[HSE06] zinc-blende boron monophosphide (F-43m, #216), interstitial Ta (Ta_{i}), charge state +1 (remark: from a small supercell, whose images affect the defect strongly): distance from Ta to B (the 3 nearest B) = 2.11 Å, stretching force constant between Ta and B (the 3 nearest B) = 13.7 eV/Å², distance from Ta to B (the 4th nearest B) = 2.21 Å, stretching force constant between Ta and B (the 4th nearest B) = 14.4 eV/Å², distance from Ta to P (the 3 nearest P) = 2.40 Å, stretching force constant between Ta and P (the 3 nearest P) = 10.8 eV/Å²